binary-encounter-Bethe (BEB) theory on G0W0 levels//ωB97X-D3(BJ) gives gaseous Si(OEt)2 (name: diethoxosilicon) (remark: not checked against measurements) a total electron-impact ionization cross section at 10 eV of 0.139 Å², a total electron-impact ionization cross section at 12 eV of 0.655 Å², a total electron-impact ionization cross section at 15 eV of 2.33 Å², a total electron-impact ionization cross section at 20 eV of 6.24 Å², a total electron-impact ionization cross section at 30 eV of 12.1 Å² and a total electron-impact ionization cross section at 50 eV of 17.1 Å². LAK on r2SCAN geometries gives an O atom (bonded to 2 In and 1 Zn; 2.68 Å from the defect) at an O vacancy holding two H (charge +2; as one H on metal and a hydroxyl; the missing O was bonded to 2 In and 2 Zn; nearest metals Zn at 1.9 Å, In at 2.1 Å, Zn at 2.6 Å, In at 3.0 Å and In at 3.6 Å) in amorphous In-Zn oxide (In:Zn = 1:1) (remark: such values missed their lab check; a learned potential made the glass) a quadrupole coupling C_Q of ¹⁷O of 2.22 MHz. GGA-PBEsol predicts that SrZrO3 perovskite (1 W_Zr + 1 Sr vacancy per 8 f.u.) (lowest-energy configuration found, zero stress, space group P1, pseudocubic axes with a ≤ b ≤ c) (remark: not checked against measurements; includes local shifts around the defects) has a mean polar displacement of Zr along a of 0.016 Å, a mean polar displacement of Zr along b of 0.014 Å and a mean polar displacement of Zr along c of 0.041 Å. RPBE//rev-vdW-DF2 gives adsorbed CH3 on Rh(111) (cyclopentadienyl precoverage 1.9 nm⁻²) (in-plane cell area 1.57 nm²) (remark: the same calculation in rev-vdW-DF2 missed its lab check on clean surfaces; the clean surface's cell may differ in width) a change in adsorption energy from the clean surface (positive if weaker) of -0.01 eV. HSE06 ΔSCF predicts that an O atom (bonded to 2 Si at 1.64 Å with an angle of 163°; 2.4 Å into the amorphous SiO2 from the Si0.5Ge0.5/SiO2 interface at the channel's upper face) in a stack of HfO2/SiO2/Si0.5Ge0.5(001) (channel strained to Si) (remark: atoms' shifts narrowly missed their lab check; one small model of the interface; the alloy is an ordered stand-in) has a core-level O 1s binding-energy shift (relative to the mean line inside the amorphous SiO2 on the channel's upper face) of 0.08 eV. r2SCAN+rVV10 predicts that initially clean Ir(100) after adsorption of 0.9 Cl atoms per nm² (surface area of 1.18 nm² per cell) (remark: from a provisional projection) has a mean Cl-Ir ICOHP (added Cl bonded to 2 Ir) of -2.56 eV and a mean Cl-Ir bond order ICOBI (added Cl bonded to 2 Ir) of 0.36. LAK on r2SCAN geometries gives a Ga atom (bonded to 4 O; 3.53 Å from the defect) at interstitial H (charge -1; as H on metal; nearest metals Ga at 1.5 Å, Ga at 2.5 Å, Ga at 2.8 Å, Ga at 3.2 Å and Ga at 3.4 Å) in amorphous-phase Ga2O3 (remark: such values missed their lab check; a learned potential made the glass; usually not the lowest form at this charge) a quadrupole coupling C_Q of ⁷¹Ga of -17.0 MHz. harmonic transition-state theory on optB88-vdW//rev-vdW-DF2 gives the surface dissociation step RuCl2* + * → RuCl* + Cl* on Al/Ru-terminated RuAl(110) (remark: the same calculation in rev-vdW-DF2 missed its lab check on barriers; the barrier may be too low, as DFT didn't follow the whole path) a log10 of the forward rate constant in s⁻¹ (200 °C) of 8.1, a log10 of the forward rate constant in s⁻¹ (300 °C) of 8.8, a log10 of the forward rate constant in s⁻¹ (400 °C) of 9.4 and a log10 of the backward rate constant in s⁻¹ (300 °C, per site at unit coverages) of 6.2. r2SCAN+rVV10 gives polar orthorhombic (Pca21) ZrO2 with Ga on 6.25% of the cation sites and compensating vacancies on 1.56% of the O sites ((111) film at +2% biaxial strain, one quasi-random Zr30Ga2O63 cell, uniform polarization reversal with oxygen crossing the cation planes, through Pbcm) (remark: this method missed its lab check; real films switch at far lower fields) an intrinsic coercive field from the path's steepest slope (forward) of 13.5 MV/cm and an intrinsic coercive field from the path's steepest slope (backward) of 14.7 MV/cm. DFT-LDA predicts that 16-formula-unit rock-salt MgO supercell with 1 Li_Mg and 1 F_O (lowest-energy configuration found, zero stress, SG I4mm, pseudocubic a ≤ b ≤ c, single-domain, 0 K, strain held fixed) (remark: not checked against measurements; r2SCAN+rVV10 misses the rise in permittivity seen in real (Be,Mg)O films) has a permittivity between fields of ±1 MV/cm (along c) of 9.76, a polarization induced by 1 MV/cm (along c) of 0.78 μC/cm² and an energy density stored at 1 MV/cm (along c) of 0.39 J/cm³. r²SCAN predicts that an N vacancy near the interface of SiO2 on Si3N4 (model 2) (0.4 Å from interface 2 in a-SiO2, coordinated by 3 Si) (remark: one site in one model; a metastable level in HSE06; includes a wider rearrangement of the stack; the defect moves or rebonds away from this site; the same calculation in HSE06 missed its lab check) has a transition level above valence band of amorphous Si3N4 (+1/0) of 2.20 eV. rev-vdW-DF2 predicts that AlH2(dmap) adsorbed on Al-terminated NiAl(100) (dmap: 1-dimethylamino-2-propoxide) (remark: this method missed its lab check) has an adsorption energy (negative if bound) of -3.26 eV and a formation energy (against Al(s), CH4(g), H2O(g), NH3(g) and H2(g)) of 0.47 eV. PBEsol on rescaled r2SCAN geometries gives I at a vacancy trap on the Ti sublattice of orthorhombic titanium monosilicide (Pnma, orthorhombic) (6 Si and 4 Ti around the I atom, Si of the host moved out of lattice position) (remark: not checked against measurements; the lowest interstitial has a host atom off its site, which may take a high barrier to reach; in the undisturbed crystal it would dissolve less, bind to vacancies much more strongly and perhaps move faster; the small cell strains the interstitial, raising its energy) a binding energy of interstitial I to the vacancy (positive if they attract, without zero-point energy) of 5.37 eV and a binding energy of interstitial I to the vacancy (positive if they attract, with zero-point energy from r2SCAN) of 5.37 eV. transition-state theory on rev-vdW-DF2//r2SCAN+rVV10 gives the reaction Ga(C2H5)3(g) + H* → Ga(C2H5)2* + C2H6(g) (exchange with a surface group; the molecule's C atom bonds to the surface group's H atom, and the rest of the molecule stays on the surface) at a surface In atom on InN (0001) face covered with adsorbed hydrogen (H on 3 of every 4 surface atoms, 1.30 nm² slab cell) (remark: not checked against measurements) a log10 of the rate constant of crossing the barrier in s⁻¹ (from the adsorbed state, 400 °C) of 4.9, a log10 of the rate constant of crossing the barrier in s⁻¹ (from the adsorbed state, 550 °C) of 6.4 and a log10 of the rate constant of crossing the barrier in s⁻¹ (from the adsorbed state, 700 °C) of 7.4. PBEsol (partly with r2SCAN force constants) + T-matrix and Boltzmann transport predicts that In-site Be in cubic indium oxide (In site with C2 symmetry, +3 charge state, Be off-center, free-carrier scattering neglected, defect concentration 1×10²⁰ cm⁻³) (remark: the same calculation in r2SCAN missed its lab check on dopants that give free carriers) has a lattice thermal conductivity at 300 K (with only the defect's mass change) of 12.2 W/(m K). RPBE//rev-vdW-DF2 gives the surface reaction Rh(CH2CHCH2)(CO)2* → Rh(CH2CHCH2)(CO)* + CO* on the (011) face of MnP-type RhSi (lattice axes ordered b < a < c) with Si termination and 12.6 preadsorbed Si per nm² (in-plane cell area 1.58 nm²) (remark: an adsorbed state may be short-lived; the barrier may be too high, as the path starts above the reactants' lowest state; the search may have missed a lower arrangement of the layer) an activation barrier from the adsorbed reactant of 1.19 eV. HSE06 band edges on the r2SCAN+rVV10 line-up gives a short-circuited W(110)/HfO2(001)/W(110) capacitor with a polar Pca2_1 film (8 cation planes thick, bcc W strained to fit the film, abrupt single-domain model, polarization counted from cubic fluorite, with 1/2 H added for each outermost cation at its top interface, polarized away from the top interface) (remark: this method missed its lab check) an electron barrier (interface that the polarization points away from) of 2.46 eV, an electron barrier (interface that the polarization points toward) of 2.77 eV, a hole barrier (interface that the polarization points away from) of 3.69 eV and a hole barrier (interface that the polarization points toward) of 3.38 eV. r²SCAN gives an In atom (bonded to 5 O; 3.71 Å from the defect) at an O vacancy holding one H (charge +1; as H on metal; the missing O was bonded to 3 In and 1 Zn; nearest metals In at 2.1 Å, In at 2.2 Å, In at 2.6 Å, Zn at 3.3 Å and In at 3.4 Å) in amorphous In-Zn oxide (In:Zn = 5:1) (remark: such values missed their lab check, which had only other elements; a learned potential made the glass; the sign means little, as η is near 1) a quadrupole coupling C_Q of ¹¹⁵In of 118 MHz and a field-gradient asymmetry η of 0.91. r2SCAN+rVV10 predicts that a single Ag adatom at a type-A step edge (square microfacet) of Re(0001) (remark: this method missed its lab check on barriers) has a hopping barrier on the upper terrace of 0.108 eV, a hopping barrier along the step's foot of 0.354 eV, a barrier for descending the step by a hop, from its upper edge of 0.288 eV and a Ehrlich-Schwoebel barrier by a hop (descent saddle less terrace saddle) of 0.229 eV. r2SCAN+rVV10 gives adsorbed F2 on Si(111):CH3 with every surface Si site bearing one CH3 (coverage 0.87 per nm², reacted: split into CH3F (with CH3 from the surface, unbound) and F (on Si), 1 F-F bond opened) a shortest bond from adsorbate F to surface Si of 1.64 Å and a shortest bond from adsorbate F to surface C of 1.39 Å. ωB97X-D3(BJ) predicts that the gas-phase abstraction Co(tmeda)Cl2 + OH → Co(CH3N(CH2)CH2CH2N(CH3)CH3)Cl2 + H2O (tmeda: tetramethylethylenediamine) has a O-H distance (new bond in the second product) of 0.96 Å, a O-H Mayer bond order (new bond in the second product) of 1.00 and a Hirshfeld charge on the O in the second product of -0.33 e. ωB97X-D3(BJ) gives the gas-phase abstraction Pt(MeCp)(CH3)3 + CF3 → Pt(cyclo[C(CH2)CHCHCHCH])(CH3)3 + CHF3 an activation entropy at 298 K and 1 bar (from separated reactants, doublet path) of -153.0 J/(mol K) and a zero-point contribution to the activation enthalpy (from separated reactants, doublet path) of -11.4 kJ/mol. HSE06-D3(BJ)//r2SCAN+rVV10 predicts that the etch step F2(g) → F (on 1 Ge) + F (on 1 Si) (F2 breaking its F-F bond) on unpassivated Si0.5Ge0.5(100), p(2×2) buckled-dimer reconstruction (simulation cell of 1.22 nm²) (remark: its k-points omit Γ, so the gap may be too wide; one random arrangement of the alloy) has a calculated gap of the thin slab with its surface states (before the step) of 0.92 eV, a highest occupied level of the slab (before the step, relative to vacuum) of -5.42 eV, a lowest unoccupied level of the slab (before the step, relative to vacuum) of -4.51 eV and a calculated gap of the thin slab with its surface states (with the products adsorbed) of 0.95 eV. PBEsol ΔSCF on r2SCAN geometries gives an O monovacancy neighboring a H interstitial in bixbyite yttrium oxide (charge +1, atom: O with 4 Y at 2.18 to 2.35 Å, 4.6 Å from the defect) (remark: such values missed their lab check; the H fills the vacancy) a core-level O 1s binding-energy shift (relative to the perfect crystal) of 0.42 eV. r²SCAN gives Sn replacing In, plus added F, near the interface of an amorphous HfO2 layer on amorphous In2O3 (d_int = 0.3 Å (in a-In2O3, from interface #1)) (remark: one site in one model; a metastable level in HSE06; the glass itself may hold the carrier; includes a wider rearrangement of the stack; involves a charge at which the stack's own anions bond to each other; the same calculation in HSE06 missed its lab check) a transition level above valence band of amorphous In2O3 (+2/+1) of 0.49 eV. rev-vdW-DF2 predicts that CH3CH(CH3)N/CoSi2(110) with mixed Co/Si termination has a net Bader charge on the adsorbate of -1.43 e, a work function change on adsorption (one adsorbate per 1.21 nm²) of -0.42 eV and a highest harmonic wavenumber of the adsorbate of 3016 cm-1. HSE06 on r2SCAN geometries gives an O atom (neighbours Ga at 1.84 Å (which has 4 O), In at 2.13 Å (5 O), In at 2.18 Å (6 O); 2.51 Å from the defect) at an O vacancy (charge 0; the missing O was bonded to 1 In and 2 Ga; nearest metals Ga at 1.5 Å, Ga at 1.7 Å, In at 2.2 Å, Ga at 3.5 Å and Ga at 3.6 Å) in non-crystalline In-Ga oxide of metal composition In:Ga = 1:5 (remark: such values missed their lab check; a learned potential made the glass; the sign means little, as η is near 1) a quadrupole coupling C_Q of ¹⁷O of 3.87 MHz and a field-gradient asymmetry η of 0.85. r²SCAN gives dissolved Sc in TiSi2 (Cmcm) (rich limits set by the pure elements or spontaneous vacancies, ignoring other compounds) (remark: this method missed its lab check; this route is in doubt) an equilibrium activation energy of diffusion by Ti vacancies, from its most stable site (Ti-rich) of 7.96 eV and an equilibrium activation energy of diffusion by Ti vacancies, from its most stable site (Si-rich) of 6.51 eV. DD-PBE0 on HSE06 geometries gives Zn on Ga's site next to a vacancy of Ga in wurtzite GaN (P63mc) (charge -1, spin 3/2, about C1 symmetry, nucleus: Zn with 4 N at 1.97 to 2.04 Å, part of the defect, 1.97 Å from the atom with the most spin) (remark: the isotropic part lacks core polarization) an isotropic ⁶⁷Zn hyperfine coupling a of -6.60 MHz and an axial ⁶⁷Zn hyperfine coupling b (A∥ = a + 2b) of -0.79 MHz. PBEsol on r2SCAN+rVV10 geometries predicts that a free-standing (100) film of 2 cation layers cut from α-PbO2-type (Pbcn) SnO2 (indexed on a 4.7 × 5.7 × 5.2 Å cell, bare) (remark: not checked against measurements) has a surface energy (mean of both faces) of 1.6 J/m², an energy relative to the bulk rutile (P42/mnm) phase of 1566.7 meV per cation, an energy of the crystal that it was cut from relative to the bulk rutile (P42/mnm) phase of 42.4 meV per cation and a magnitude of the difference between its faces' vacuum levels of 0.00 eV. r²SCAN predicts that an In atom (bonded to 5 O; 3.92 Å from the defect) at an O vacancy holding one H (charge +1; as H on metal; the missing O was bonded to 2 In and 1 Zn; nearest metals In at 2.1 Å, Zn at 2.5 Å, Zn at 2.6 Å, In at 2.7 Å and Zn at 3.2 Å) in In-Ga-Zn oxide (amorphous, 2:1:2 metal atomic ratio) (remark: such values missed their lab check, which had only other elements; a learned potential made the glass) has a quadrupole coupling C_Q of ¹¹⁵In of 268 MHz and a field-gradient asymmetry η of 0.42. rev-vdW-DF2 predicts that Ru(Me-amd)2(CO)2 adsorbed on Ru(10-15) precovered with 5.9 Si per nm² (1.69 nm² cell, Me-amd: N,N'-dimethylacetamidinate) (remark: this method missed its lab check on clean surfaces; an adsorbed state may be short-lived) has an adsorption energy (negative if bound) of -2.66 eV.